Computed values

Crystal  Symmetry  System  Method  Result
Pb2PdCl6  P21/c  (001) surface, 4.0 Å film  r2SCAN+rVV10  electron affinity χ 4.91 eV
AsAuCa2O6  C2/m  -  RS-DDH  calculated band-gap energy 3.88 eV
Al4ScY3 (110) surface  P4/mmm  4.9 Å thick layer  r²SCAN  work function φ 3.11 eV
C2Mg  -  (110)-cut slab, around 14 angstroms thick, outermost carbon swapped out for silicon  HSEsol  ionisation energy 5.99 eV